Simulation summary

Calculations on the aqueous reaction SiF3-NHSiH3 + HF2⁻ (Si–N scission, SiN_x cluster model) (etchant 1 mol dm⁻³, 1 additional explicit solvent water, associative mechanism) with PBE0-D3(BJ)/SMD//B3LYP-D4 (remark: this method missed its lab check; with so few waters the barrier may be far off; ωB97M-V's Si-N barriers are far below those from measured etch rates) yield a Gibbs energy barrier at 25 °C (largest rise from the reactants or any minimum reached first) of 31.7 kJ/mol and a log10 of the Eyring rate per bond in s⁻¹ (25 °C, 1 mol/L of etchant) of 7.2.

With r2SCAN-D4/SMD//B3LYP-D4, we obtain for OH⁻ attack on Si(SiH3)3-H (a cluster representing silicon) with Si–H cleavage in water (6 additional explicit waters, etchant concentration 1 mol/L, associative mechanism, alternative to the lowest-energy path located) (remark: this method missed its lab check) a Gibbs energy barrier at 25 °C (largest rise from the reactants or any minimum reached first) of 80.1 kJ/mol.